Relaxed structures from a DFT study of Sc on Si's site at the Si core of the basal 90° Shockley partial in SiC (P63mc)

They can include metastable forms and reference structures, such as a clean host or a free molecule. Learned potentials proposed many of the starting structures, and made any amorphous part.

The defect in the dipole's cell (C448ScSi447, net moment 1 μB), relaxed in r2SCAN:
896
Lattice="19.5527 -20.1928 -1.5565 17.7566 20.1928 1.5522 0 0 12.3107" pbc="T T T"
Si 8.976 -2.385 -0.185
C 8.891 -5.503 -0.063
C 17.578 -17.966 -0.013
Si 19.371 -17.341 -0.008
C 19.453 -15.449 -0.01
Si 15.937 -14.797 -0.011
Si 21.243 -14.822 -0.011
C 15.968 -12.907 -0.011
C 21.282 -12.921 -0.013
Si 14.205 -12.276 -0.012
Si 19.511 -12.288 -0.012
Si 24.853 -12.306 -0.021
C 14.203 -10.403 -0.012
C 19.519 -10.396 -0.011
C 24.866 -10.395 -0.015
Si 12.429 -9.791 -0.014
Si 17.741 -9.766 -0.011
Si 23.083 -9.753 -0.013
Si 28.434 -9.756 -0.018
C 12.411 -7.917 -0.019
C 17.719 -7.874 -0.01
C 23.074 -7.845 -0.01
C 28.447 -7.826 -0.012
Si 8.884 -7.352 -0.035
Si 14.17 -7.283 -0.012
Si 19.488 -7.24 -0.009
Si 24.857 -7.193 -0.01
Si 30.246 -7.217 -0.012
C 14.129 -5.406 -0.009
C 19.432 -5.35 -0.007
C 24.82 -5.29 -0.005
C 30.288 -5.316 -0.008
Si 10.646 -4.886 -0.019
Si 5.413 -4.811 -0.021
Si 15.873 -4.749 -0.006
Si 21.198 -4.705 -0.008
Si 32.104 -4.7 -0.005
C 10.654 -3.056 -0.009
C 5.495 -2.925 -0.019
C 15.771 -2.857 0.001
C 21.078 -2.808 -0.009
C 32.238 -2.796 0.011
Si 13.987 -2.254 0.004
Si 3.796 -2.237 0.011
Si 19.261 -2.198 -0.004
Si 30.458 -2.153 -0.032
Si 24.644 -2.121 0.03
C 13.783 -0.366 0.028
C 19.049 -0.311 0
C 36.014 -0.304 -0.004
Si 26.6 -4.592 0.051
C 4.058 -0.344 0.071
Si 5.934 0.245 0.122
Si 11.99 0.229 0.071
C 26.454 -2.718 0.239
Si 27.147 0.56 0.351
Si 9.406 0.205 1.201
C 8.075 -3.027 1.363
Si 25.046 0.545 1.424
C 8.967 2.096 1.413
C 20.232 -17.979 1.534
C 22.119 -15.465 1.529
C 16.804 -15.434 1.527
Si 18.583 -14.808 1.527
Si 23.92 -14.848 1.521
C 13.324 -12.885 1.528
C 18.621 -12.913 1.527
C 23.953 -12.937 1.521
Si 16.855 -12.282 1.527
Si 22.178 -12.293 1.525
C 11.548 -10.411 1.526
C 16.858 -10.399 1.527
C 22.19 -10.393 1.527
C 27.54 -10.407 1.521
Si 9.773 -9.806 1.524
Si 15.083 -9.777 1.527
Si 20.408 -9.761 1.528
Si 25.761 -9.75 1.524
C 9.765 -7.942 1.511
C 15.062 -7.894 1.526
C 20.389 -7.862 1.53
C 25.763 -7.83 1.528
Si 11.53 -7.325 1.526
Si 16.823 -7.257 1.529
Si 22.166 -7.223 1.529
Si 27.552 -7.185 1.533
C 6.26 -5.455 1.515
C 11.509 -5.464 1.529
C 16.77 -5.372 1.532
C 22.113 -5.329 1.533
C 27.562 -5.272 1.547
Si 8.032 -4.875 1.457
Si 13.242 -4.787 1.53
Si 18.524 -4.726 1.532
Si 23.887 -4.668 1.531
Si 29.39 -4.666 1.526
C 2.897 -2.87 1.542
C 13.167 -2.897 1.542
C 18.407 -2.832 1.536
C 23.741 -2.773 1.547
C 29.458 -2.764 1.52
Si 6.377 -2.356 1.526
Si 11.396 -2.31 1.526
Si 16.607 -2.217 1.542
Si 21.923 -2.175 1.541
Si 33.153 -2.183 1.539
C 21.68 -0.289 1.537
C 33.367 -0.285 1.509
Si 19.884 0.331 1.544
Si 35.168 0.336 1.528
Si 29.923 0.386 1.515
C 19.717 2.223 1.545
Si 5.182 2.799 1.544
Si 10.751 2.758 1.515
Si 16.15 2.822 1.547
Si 21.458 2.871 1.544
Si 31.855 2.89 1.543
C 5.248 4.699 1.535
C 10.687 4.66 1.53
C 16.066 4.712 1.543
C 21.391 4.755 1.548
C 31.918 4.776 1.543
Si 7.056 5.31 1.508
Si 12.468 5.316 1.539
Si 17.835 5.356 1.543
Si 28.423 5.459 1.548
C 7.077 7.231 1.526
C 12.443 7.226 1.54
C 17.798 7.251 1.543
C 23.116 7.29 1.549
C 28.424 7.322 1.543
Si 10.654 7.855 1.537
Si 16.013 7.869 1.543
Si 21.339 7.892 1.545
Si 26.649 7.918 1.548
C 10.659 9.772 1.541
C 16.009 9.763 1.544
C 21.329 9.768 1.543
C 26.644 9.778 1.539
Si 14.232 10.399 1.543
Si 19.559 10.398 1.543
Si 24.868 10.386 1.54
C 14.258 12.305 1.546
C 19.575 12.288 1.544
C 24.868 12.252 1.535
Si 16.045 12.928 1.546
Si 21.35 12.9 1.542
C 16.106 14.822 1.549
C 21.394 14.782 1.543
Si 17.9 15.449 1.549
Si 27.632 -2.111 1.614
C 11.155 -0.421 1.592
C 1.349 -0.316 1.551
C 16.388 -0.331 1.56
Si 3.155 0.304 1.568
Si 14.568 0.285 1.584
C 3.354 2.196 1.551
C 14.379 2.178 1.551
C 30.08 2.281 1.555
C 24.902 2.396 1.553
Si 26.655 3.004 1.605
C 26.658 4.855 1.575
Si 23.14 5.414 1.555
C 18.018 17.346 1.556
Si 16.272 17.991 1.555
C 28.138 -0.241 1.71
C 6.748 -0.521 1.758
C 8.279 -0.526 2.472
Si 8.811 -2.356 2.906
Si 8.884 -7.339 3.045
C 8.88 -5.479 3.02
Si 10.619 -4.831 3.049
Si 24.674 -2.126 3.045
C 30.805 -0.255 3.014
C 24.399 -0.236 3.009
Si 7.941 2.721 2.972
C 7.953 4.643 3.026
C 17.573 -17.965 3.066
Si 19.366 -17.341 3.069
C 19.451 -15.448 3.067
Si 15.947 -14.784 3.067
Si 21.24 -14.821 3.066
C 15.975 -12.9 3.067
C 21.281 -12.92 3.064
Si 14.207 -12.278 3.068
Si 19.51 -12.287 3.066
Si 24.855 -12.309 3.057
C 14.205 -10.406 3.067
C 19.519 -10.396 3.067
C 24.867 -10.397 3.063
Si 12.431 -9.795 3.064
Si 17.741 -9.767 3.067
Si 23.085 -9.754 3.065
Si 28.434 -9.761 3.063
C 12.417 -7.927 3.06
C 17.718 -7.875 3.068
C 23.076 -7.843 3.068
C 28.446 -7.834 3.072
Si 14.172 -7.284 3.063
Si 19.487 -7.242 3.069
Si 24.86 -7.195 3.067
Si 30.24 -7.211 3.074
C 14.131 -5.407 3.064
C 19.43 -5.352 3.072
C 24.831 -5.284 3.068
C 30.27 -5.294 3.082
Si 5.414 -4.816 3.065
Si 15.872 -4.747 3.071
Si 21.195 -4.707 3.071
Si 32.096 -4.703 3.073
Si 26.626 -4.62 3.074
C 5.502 -2.939 3.072
C 10.576 -2.936 3.056
C 15.766 -2.854 3.078
C 21.065 -2.814 3.077
C 32.192 -2.805 3.077
C 26.573 -2.688 3.103
Si 3.792 -2.247 3.08
Si 13.977 -2.248 3.086
Si 19.254 -2.2 3.078
Si 30.413 -2.127 3.063
C 13.697 -0.366 3.14
C 3.976 -0.348 3.11
C 19.041 -0.314 3.077
C 36.007 -0.303 3.078
Si 5.768 0.242 3.146
Si 0.509 0.322 3.095
Si 17.242 0.312 3.088
Si 22.541 0.363 3.054
Si 32.561 0.36 3.053
C 6.069 2.133 3.067
C 11.66 2.12 3.086
C 17.066 2.205 3.084
C 22.348 2.251 3.084
C 32.706 2.253 3.077
C 27.521 2.378 3.148
Si 2.488 2.832 3.093
Si 13.451 2.783 3.09
Si 18.819 2.845 3.081
Si 24.062 2.938 3.104
Si 34.484 2.87 3.077
Si 29.274 2.995 3.09
C 13.376 4.681 3.08
C 18.737 4.732 3.082
C 24.025 4.807 3.102
C 29.297 4.847 3.082
Si 9.758 5.28 3.064
Si 15.155 5.335 3.083
Si 20.495 5.378 3.084
Si 31.068 5.434 3.081
Si 25.777 5.452 3.108
C 9.758 7.208 3.074
C 15.122 7.237 3.082
C 20.461 7.265 3.084
C 25.767 7.316 3.092
Si 7.978 7.866 3.068
Si 13.333 7.858 3.081
Si 18.682 7.88 3.082
Si 23.992 7.909 3.087
Si 29.309 7.919 3.082
C 13.335 9.763 3.083
C 18.674 9.766 3.082
C 23.984 9.774 3.08
Si 11.556 10.414 3.082
Si 16.9 10.398 3.082
Si 22.212 10.393 3.081
C 11.578 12.332 3.088
C 16.924 12.296 3.084
C 22.219 12.273 3.08
Si 13.374 12.944 3.086
Si 18.704 12.918 3.084
Si 23.992 12.87 3.073
C 13.429 14.842 3.091
C 18.761 14.808 3.087
Si 20.545 15.428 3.085
Si 15.236 15.463 3.091
C 15.358 17.362 3.098
Si 18.921 17.979 3.096
Si 11.819 0.22 3.187
Si 27.862 0.567 3.429
Si 8.341 0.215 4.293
C 8.061 -3.006 4.496
Si 29.974 0.533 4.481
C 8.795 2.083 4.503
C 20.23 -17.978 4.607
Si 22.038 -17.357 4.611
C 22.118 -15.463 4.603
C 16.802 -15.436 4.606
Si 18.582 -14.81 4.607
Si 23.919 -14.847 4.597
C 13.321 -12.892 4.607
C 18.621 -12.914 4.606
C 23.952 -12.937 4.597
Si 16.855 -12.282 4.607
Si 22.178 -12.293 4.602
C 11.549 -10.412 4.603
C 16.858 -10.399 4.607
C 22.19 -10.393 4.604
C 27.539 -10.41 4.598
Si 9.773 -9.807 4.599
Si 15.083 -9.776 4.605
Si 20.409 -9.76 4.606
Si 25.761 -9.751 4.602
C 9.766 -7.944 4.584
C 15.06 -7.892 4.604
C 20.391 -7.86 4.607
C 25.762 -7.828 4.607
Si 11.529 -7.322 4.59
Si 16.822 -7.257 4.607
Si 22.169 -7.221 4.607
Si 27.548 -7.181 4.611
C 6.261 -5.461 4.597
C 11.508 -5.458 4.582
C 16.768 -5.372 4.61
C 22.123 -5.323 4.609
C 27.539 -5.25 4.622
Si 8.024 -4.867 4.556
Si 13.248 -4.798 4.604
Si 18.522 -4.727 4.611
Si 23.902 -4.667 4.607
Si 29.344 -4.614 4.606
C 2.902 -2.864 4.621
C 13.181 -2.918 4.614
C 18.401 -2.834 4.614
C 23.801 -2.762 4.601
C 29.344 -2.636 4.602
Si 11.415 -2.364 4.626
Si 6.381 -2.297 4.609
Si 16.605 -2.218 4.618
Si 21.942 -2.176 4.605
Si 33.134 -2.182 4.607
C 1.365 -0.316 4.642
C 16.4 -0.331 4.625
C 21.692 -0.292 4.587
C 33.359 -0.286 4.606
Si 14.592 0.287 4.641
Si 19.886 0.33 4.606
Si 35.162 0.336 4.617
Si 25.111 0.393 4.599
C 3.368 2.19 4.635
C 14.394 2.18 4.624
C 19.716 2.222 4.619
C 24.952 2.29 4.633
C 30.134 2.383 4.622
Si 10.682 2.685 4.599
Si 5.202 2.784 4.628
Si 16.157 2.825 4.622
Si 21.456 2.869 4.619
Si 31.889 2.933 4.618
C 10.654 4.619 4.61
C 5.255 4.689 4.615
C 16.069 4.714 4.62
C 21.389 4.754 4.623
C 26.659 4.836 4.649
C 31.937 4.805 4.619
Si 7.063 5.296 4.587
Si 12.451 5.295 4.616
Si 17.837 5.358 4.621
Si 23.135 5.422 4.629
Si 28.423 5.447 4.631
C 7.08 7.223 4.603
C 12.436 7.214 4.618
C 17.799 7.252 4.621
C 23.113 7.295 4.625
C 28.424 7.314 4.623
Si 10.652 7.853 4.614
Si 16.014 7.869 4.62
Si 21.337 7.894 4.622
Si 26.65 7.917 4.627
C 10.659 9.769 4.618
C 16.01 9.763 4.621
C 21.328 9.77 4.62
C 26.644 9.776 4.616
Si 14.233 10.401 4.621
Si 19.558 10.398 4.621
Si 24.869 10.388 4.617
C 14.259 12.306 4.624
C 19.575 12.287 4.622
C 24.869 12.257 4.612
Si 16.047 12.927 4.624
Si 21.35 12.899 4.62
C 16.108 14.822 4.627
C 21.394 14.78 4.621
Si 17.902 15.45 4.627
C 18.019 17.349 4.635
Si 16.271 17.992 4.634
Si 27.384 -2.071 4.667
C 6.596 -0.401 4.688
Si 3.184 0.3 4.667
Si 26.662 2.977 4.674
C 11.024 -0.534 4.836
C 26.888 -0.229 4.784
C 9.483 -0.554 5.513
Si 8.976 -2.385 5.971
C 17.578 -17.966 6.142
Si 19.37 -17.341 6.147
C 19.453 -15.449 6.145
Si 15.937 -14.797 6.145
Si 21.243 -14.822 6.144
C 15.968 -12.907 6.144
C 21.282 -12.921 6.142
Si 14.204 -12.277 6.144
Si 19.511 -12.288 6.144
Si 24.853 -12.307 6.135
C 14.203 -10.404 6.143
C 19.519 -10.396 6.144
C 24.865 -10.397 6.141
Si 12.429 -9.791 6.142
Si 17.741 -9.766 6.145
Si 23.084 -9.753 6.143
Si 28.435 -9.762 6.138
C 12.411 -7.917 6.137
C 17.718 -7.874 6.145
C 23.075 -7.843 6.146
C 28.446 -7.836 6.144
Si 8.884 -7.352 6.12
Si 14.17 -7.283 6.144
Si 19.488 -7.241 6.146
Si 24.859 -7.195 6.148
Si 30.24 -7.212 6.136
C 8.891 -5.503 6.093
C 14.128 -5.407 6.147
C 19.432 -5.351 6.148
C 30.269 -5.295 6.13
Si 10.646 -4.886 6.136
Si 5.413 -4.811 6.134
Si 15.872 -4.749 6.15
Si 21.197 -4.706 6.147
Si 32.09 -4.697 6.141
C 10.654 -3.055 6.146
C 5.497 -2.925 6.137
C 21.07 -2.81 6.142
C 32.176 -2.789 6.136
Si 19.257 -2.199 6.149
Si 30.381 -2.123 6.128
C 24.245 -0.257 6.109
C 36.013 -0.304 6.149
C 30.641 -0.225 6.082
Si 22.487 0.356 6.136
Si 32.5 0.368 6.126
C 11.687 2.121 6.142
Si 7.952 2.724 6.09
C 7.957 4.646 6.125
Si 9.758 5.283 6.144
Si 7.977 7.864 6.146
C 24.829 -5.282 6.153
Si 26.624 -4.622 6.181
C 15.77 -2.858 6.158
C 26.568 -2.688 6.213
Si 13.987 -2.254 6.159
Si 3.797 -2.237 6.166
Si 24.641 -2.124 6.169
C 13.782 -0.366 6.184
C 4.059 -0.344 6.227
C 19.048 -0.312 6.154
Si 11.99 0.229 6.226
Si 0.503 0.324 6.167
Si 17.235 0.311 6.167
C 6.099 2.142 6.184
C 17.063 2.204 6.163
C 22.342 2.251 6.154
C 32.695 2.253 6.156
C 27.508 2.355 6.226
Si 13.463 2.794 6.154
Si 18.819 2.843 6.16
Si 24.06 2.94 6.155
Si 29.266 2.946 6.177
Si 34.48 2.867 6.158
C 13.38 4.687 6.156
C 18.737 4.73 6.16
C 24.024 4.807 6.16
C 29.29 4.817 6.169
Si 15.158 5.338 6.157
Si 20.495 5.376 6.161
Si 25.778 5.448 6.18
Si 31.061 5.423 6.16
C 9.758 7.209 6.152
C 15.124 7.239 6.158
C 20.461 7.265 6.161
C 25.768 7.313 6.167
Si 13.334 7.857 6.156
Si 18.682 7.879 6.16
Si 23.992 7.908 6.163
Si 29.309 7.919 6.16
C 13.336 9.761 6.157
C 18.674 9.765 6.16
C 23.984 9.773 6.157
Si 11.557 10.411 6.157
Si 16.901 10.398 6.16
Si 22.212 10.393 6.159
C 11.58 12.327 6.161
C 16.925 12.295 6.161
C 22.22 12.272 6.158
Si 13.375 12.943 6.162
Si 18.705 12.918 6.161
Si 23.993 12.868 6.153
C 13.427 14.843 6.165
C 18.763 14.808 6.164
Si 20.547 15.431 6.163
Si 15.234 15.463 6.165
C 15.345 17.363 6.168
Si 18.926 17.98 6.175
Si 5.935 0.245 6.278
Si 27.175 0.541 6.514
Si 9.406 0.205 7.357
C 8.075 -3.027 7.518
Si 8.032 -4.876 7.613
Si 25.054 0.542 7.583
C 8.966 2.096 7.568
C 20.232 -17.98 7.688
C 22.119 -15.465 7.684
C 16.803 -15.435 7.683
Si 18.583 -14.809 7.683
Si 23.92 -14.849 7.677
C 13.324 -12.886 7.684
C 18.621 -12.913 7.682
C 23.953 -12.937 7.677
Si 16.855 -12.283 7.682
Si 22.178 -12.294 7.681
C 11.548 -10.412 7.682
C 16.858 -10.4 7.682
C 22.19 -10.394 7.682
C 27.541 -10.407 7.678
Si 9.773 -9.806 7.679
Si 15.083 -9.777 7.682
Si 20.408 -9.761 7.683
Si 25.761 -9.751 7.68
C 9.765 -7.942 7.667
C 15.062 -7.895 7.681
C 20.389 -7.862 7.685
C 25.763 -7.831 7.685
Si 11.53 -7.325 7.681
Si 16.823 -7.257 7.684
Si 22.166 -7.224 7.686
Si 27.553 -7.188 7.687
C 6.26 -5.455 7.671
C 11.509 -5.464 7.684
C 16.77 -5.372 7.687
C 22.113 -5.33 7.686
C 27.563 -5.277 7.694
Si 13.242 -4.787 7.685
Si 18.524 -4.726 7.688
Si 23.887 -4.67 7.691
Si 29.392 -4.67 7.688
C 2.897 -2.87 7.696
C 13.167 -2.897 7.698
C 18.407 -2.832 7.691
C 23.744 -2.775 7.681
C 29.464 -2.769 7.691
Si 6.377 -2.356 7.681
Si 11.396 -2.31 7.682
Si 16.607 -2.217 7.698
Si 21.925 -2.176 7.683
Si 33.152 -2.183 7.669
Si 27.639 -2.123 7.738
C 11.155 -0.421 7.748
C 1.349 -0.316 7.706
C 16.388 -0.331 7.715
C 21.682 -0.29 7.683
C 33.362 -0.284 7.657
Si 3.155 0.304 7.723
Si 14.568 0.285 7.739
Si 19.885 0.33 7.695
Si 35.166 0.336 7.681
Si 29.922 0.385 7.68
C 3.354 2.196 7.706
C 14.379 2.178 7.706
C 19.718 2.223 7.697
C 30.079 2.28 7.713
C 24.906 2.392 7.711
Si 5.182 2.799 7.699
Si 10.751 2.758 7.671
Si 16.15 2.822 7.702
Si 21.459 2.871 7.695
Si 31.855 2.89 7.699
C 5.248 4.699 7.691
C 10.687 4.66 7.686
C 16.066 4.712 7.698
C 21.391 4.755 7.7
C 31.918 4.776 7.699
C 26.66 4.851 7.728
Si 7.056 5.31 7.664
Si 12.468 5.315 7.695
Si 17.835 5.356 7.698
Si 23.14 5.414 7.704
Si 28.423 5.457 7.704
C 7.077 7.231 7.682
C 12.444 7.225 7.696
C 17.798 7.251 7.699
C 23.116 7.29 7.701
C 28.425 7.321 7.699
Si 10.654 7.852 7.692
Si 16.013 7.869 7.698
Si 21.339 7.892 7.699
Si 26.65 7.918 7.703
C 10.659 9.768 7.695
C 16.01 9.763 7.699
C 21.329 9.768 7.698
C 26.644 9.778 7.694
Si 14.232 10.398 7.698
Si 19.559 10.398 7.699
Si 24.868 10.386 7.695
C 14.259 12.303 7.699
C 19.576 12.288 7.7
C 24.868 12.252 7.69
Si 16.047 12.927 7.7
Si 21.35 12.9 7.697
C 16.108 14.821 7.701
C 21.395 14.782 7.698
Si 17.902 15.449 7.702
C 18.02 17.346 7.707
Si 16.273 17.992 7.702
Si 26.658 3 7.755
C 6.747 -0.521 7.914
C 28.144 -0.251 7.877
C 8.279 -0.526 8.627
C 26.469 -2.738 9.078
Si 8.81 -2.356 9.061
Si 7.941 2.721 9.127
C 17.574 -17.966 9.221
Si 19.367 -17.341 9.225
C 19.451 -15.448 9.222
Si 15.945 -14.787 9.223
Si 21.24 -14.821 9.221
C 15.974 -12.902 9.223
C 21.281 -12.92 9.22
Si 14.207 -12.278 9.224
Si 19.51 -12.288 9.222
Si 24.855 -12.308 9.214
C 14.205 -10.406 9.222
C 19.519 -10.396 9.222
C 24.867 -10.396 9.22
Si 12.431 -9.795 9.22
Si 17.741 -9.767 9.222
Si 23.084 -9.755 9.221
Si 28.434 -9.756 9.22
C 12.418 -7.927 9.215
C 17.718 -7.875 9.223
C 23.074 -7.847 9.224
C 28.447 -7.827 9.229
Si 8.884 -7.339 9.201
Si 14.173 -7.284 9.219
Si 19.487 -7.241 9.224
Si 24.856 -7.197 9.224
Si 30.247 -7.219 9.222
C 8.88 -5.479 9.175
C 14.132 -5.407 9.22
C 19.431 -5.352 9.227
C 24.821 -5.297 9.225
C 30.291 -5.32 9.22
Si 5.413 -4.816 9.22
Si 10.619 -4.831 9.205
Si 15.872 -4.747 9.226
Si 21.196 -4.706 9.226
Si 32.111 -4.706 9.219
Si 26.603 -4.605 9.205
C 5.501 -2.939 9.228
C 10.576 -2.936 9.212
C 15.768 -2.853 9.234
C 21.074 -2.812 9.228
C 32.257 -2.811 9.202
Si 3.791 -2.247 9.236
Si 13.978 -2.248 9.241
Si 19.26 -2.199 9.231
Si 30.489 -2.16 9.221
Si 24.677 -2.127 9.186
C 19.043 -0.313 9.23
C 30.806 -0.266 9.172
C 36.006 -0.303 9.23
C 24.382 -0.228 9.159
Si 0.508 0.322 9.248
Si 17.243 0.312 9.242
Si 22.535 0.365 9.204
Si 32.563 0.359 9.21
C 6.068 2.133 9.223
C 11.661 2.12 9.242
C 17.066 2.205 9.238
C 22.341 2.254 9.235
C 32.706 2.251 9.233
Si 2.488 2.832 9.248
Si 13.451 2.782 9.245
Si 18.82 2.845 9.235
Si 34.484 2.869 9.233
Si 29.273 2.993 9.246
C 7.953 4.643 9.181
C 13.376 4.681 9.236
C 18.738 4.732 9.237
C 29.297 4.845 9.24
Si 9.758 5.28 9.22
Si 15.155 5.335 9.238
Si 20.496 5.378 9.238
Si 31.067 5.433 9.238
C 9.758 7.208 9.23
C 15.123 7.237 9.237
C 20.462 7.266 9.238
C 25.768 7.315 9.246
Si 7.978 7.865 9.225
Si 13.334 7.858 9.237
Si 18.682 7.88 9.237
Si 23.992 7.908 9.24
Si 29.309 7.918 9.238
C 13.336 9.763 9.237
C 18.674 9.766 9.237
C 23.984 9.773 9.235
Si 11.557 10.413 9.233
Si 16.9 10.398 9.237
Si 22.212 10.393 9.236
C 11.578 12.331 9.233
C 16.924 12.296 9.239
C 22.219 12.272 9.236
Si 13.374 12.944 9.235
Si 18.704 12.918 9.239
Si 23.992 12.87 9.229
C 13.429 14.842 9.232
C 18.761 14.808 9.241
Si 20.545 15.428 9.239
Si 15.236 15.463 9.237
C 15.358 17.363 9.233
Si 18.921 17.979 9.248
C 13.697 -0.366 9.296
C 3.975 -0.348 9.265
Si 5.768 0.242 9.301
Si 11.819 0.22 9.343
C 27.522 2.384 9.3
Si 24.051 2.952 9.255
C 24.021 4.817 9.251
Si 25.776 5.451 9.262
Si 27.813 0.569 9.597
Si 8.341 0.215 10.449
Si 29.977 0.507 10.648
C 9.766 -7.944 10.739
Si 11.529 -7.323 10.745
C 11.508 -5.458 10.738
Si 8.023 -4.867 10.711
C 8.06 -3.006 10.651
C 29.653 -2.761 10.747
C 21.689 -0.288 10.742
C 8.795 2.083 10.658
Si 7.063 5.297 10.743
C 20.23 -17.978 10.763
Si 22.038 -17.357 10.766
C 22.118 -15.463 10.759
C 16.802 -15.437 10.762
Si 18.582 -14.81 10.762
Si 23.919 -14.847 10.752
C 13.321 -12.892 10.762
C 18.621 -12.914 10.761
C 23.952 -12.936 10.752
Si 16.855 -12.283 10.762
Si 22.177 -12.294 10.758
C 11.549 -10.411 10.759
C 16.858 -10.399 10.762
C 22.19 -10.394 10.76
C 27.54 -10.408 10.754
Si 9.773 -9.807 10.754
Si 15.083 -9.776 10.76
Si 20.408 -9.76 10.761
Si 25.764 -9.746 10.758
C 15.061 -7.892 10.76
C 20.391 -7.86 10.763
C 25.767 -7.82 10.763
Si 16.823 -7.257 10.762
Si 22.169 -7.221 10.763
Si 27.552 -7.151 10.767
C 6.26 -5.461 10.752
C 16.769 -5.372 10.765
C 22.12 -5.323 10.764
C 27.553 -5.193 10.777
Si 13.248 -4.798 10.759
Si 18.524 -4.726 10.766
Si 23.902 -4.666 10.762
Si 29.419 -4.623 10.759
C 2.899 -2.864 10.776
C 13.181 -2.918 10.769
C 18.406 -2.833 10.769
C 23.805 -2.76 10.758
Si 11.416 -2.364 10.782
Si 6.38 -2.297 10.764
Si 16.608 -2.217 10.773
Si 21.95 -2.174 10.761
Si 33.157 -2.187 10.762
Sc 27.53 -2.104 10.824
C 6.596 -0.401 10.843
C 1.363 -0.316 10.797
C 16.402 -0.331 10.78
C 33.365 -0.288 10.761
Si 3.183 0.299 10.822
Si 14.593 0.287 10.796
Si 19.886 0.33 10.761
Si 35.165 0.335 10.772
Si 25.058 0.444 10.757
C 3.368 2.19 10.79
C 14.395 2.18 10.779
C 19.713 2.223 10.774
C 24.917 2.331 10.786
C 30.124 2.365 10.778
Si 10.682 2.685 10.754
Si 5.202 2.784 10.783
Si 16.158 2.825 10.777
Si 21.453 2.871 10.774
Si 31.884 2.925 10.775
Si 26.649 2.974 10.832
C 10.654 4.62 10.765
C 5.255 4.689 10.771
C 16.07 4.714 10.776
C 21.388 4.756 10.777
C 26.656 4.836 10.803
C 31.934 4.799 10.775
Si 12.451 5.296 10.772
Si 17.838 5.358 10.776
Si 23.134 5.426 10.783
Si 28.42 5.446 10.787
C 7.08 7.224 10.759
C 12.435 7.215 10.773
C 17.799 7.252 10.776
C 23.112 7.297 10.78
C 28.424 7.315 10.778
Si 10.652 7.855 10.769
Si 16.014 7.87 10.775
Si 21.337 7.895 10.777
Si 26.65 7.917 10.782
C 10.659 9.772 10.773
C 16.01 9.764 10.776
C 21.328 9.77 10.775
C 26.644 9.776 10.771
Si 14.232 10.401 10.775
Si 19.558 10.398 10.776
Si 24.869 10.387 10.773
C 14.257 12.308 10.776
C 19.574 12.288 10.777
C 24.869 12.257 10.767
Si 16.045 12.929 10.777
Si 21.349 12.9 10.775
C 16.106 14.823 10.778
C 21.393 14.78 10.777
Si 17.9 15.451 10.78
C 18.018 17.349 10.786
Si 16.269 17.992 10.781
C 26.779 -0.089 10.945
C 11.024 -0.534 10.991
C 9.483 -0.554 11.668
C 30.659 -0.24 12.242
Si 7.952 2.725 12.246
C 24.224 -0.248 12.273
Si 0.503 0.323 12.323
Si 17.236 0.311 12.323
Si 22.476 0.361 12.296
Si 32.509 0.363 12.284
C 6.099 2.142 12.339
C 11.687 2.121 12.297
C 17.064 2.204 12.319
C 22.332 2.255 12.313
C 32.697 2.25 12.311
Si 13.463 2.795 12.309
Si 18.819 2.843 12.316
Si 29.26 2.948 12.334
Si 34.481 2.866 12.314
Si 24.046 2.955 12.312
C 7.957 4.646 12.281
C 13.381 4.688 12.311
C 18.738 4.731 12.316
C 24.019 4.818 12.32
C 29.291 4.819 12.323
Si 9.758 5.284 12.3
Si 15.158 5.338 12.312
Si 20.496 5.377 12.317
Si 25.776 5.449 12.336
Si 31.06 5.423 12.315
C 9.758 7.211 12.307
C 15.124 7.239 12.313
C 20.462 7.265 12.317
C 25.767 7.314 12.323
Si 7.978 7.866 12.301
Si 13.334 7.858 12.311
Si 18.682 7.88 12.316
Si 23.991 7.908 12.319
Si 29.309 7.919 12.315
C 13.337 9.762 12.313
C 18.673 9.766 12.315
C 23.984 9.773 12.313
Si 11.559 10.411 12.313
Si 16.9 10.399 12.315
Si 22.211 10.393 12.314
C 11.582 12.324 12.317
C 16.923 12.297 12.317
C 22.219 12.272 12.313
Si 13.375 12.943 12.318
Si 18.703 12.919 12.316
Si 23.993 12.867 12.308
C 13.432 14.843 12.32
C 18.76 14.809 12.319
Si 20.545 15.431 12.318
Si 15.238 15.463 12.32
C 15.361 17.361 12.324
Si 18.922 17.98 12.33
C 27.506 2.374 12.392
